Computed values

porous organosilicate glass (SiCOH) with two methyl groups to three Si (modelled as Si27C18O45H54), reaction Si-O + HCl → Si-Cl + H-O of one molecule with one Si-O bond, at one 1.62 Å bond picked as typical, with the attacked Si bonded to 3 O and 1 C, and the leaving O to 2 Si at an angle of 150° to the bond, in the product / r2SCAN+rVV10 (remark: the glass is a bond-switching model) / Bader charge of the attacked Si: 3.07 e / Bader charge of the leaving O: -1.50 e / Bader charge of the molecule's Cl: -0.77 e / Bader charge of the transferred H: 0.67 e
amorphous SiCN:H dielectric whose H atomic fraction is 39% (represented by Si36N22C28H54), reaction Si-H + HCl → Si-Cl + H2 of one molecule with one Si-H bond, at one 1.49 Å bond picked for a low transition state, with the attacked Si bonded to 1 H, 1 N and 2 C, and the leaving H to 1 Si, in the product / r2SCAN+rVV10 (remark: the glass is a bond-switching model) / Bader charge of the attacked Si: 2.88 e / Bader charge of the molecule's Cl: -0.78 e
hydrogenated amorphous silicon carbide (SiC:H) with 42% H (modelled as Si40C44H60), reaction Si-Si + H2O → Si-OH + H-Si of one molecule with one Si-Si bond, at one 2.4 Å bond picked for a low transition state, with the attacked Si bonded to 3 C and 1 Si, and the leaving Si to 3 C and 1 Si at angles of 96°, 101° and 118° to the bond, in the product / r2SCAN+rVV10 (remark: the glass is a bond-switching model) / Bader charge of the attacked Si: 2.92 e / Bader charge of the leaving Si: 2.73 e / Bader charge of the molecule's O: -1.46 e / Bader charge of the transferred H: -0.69 e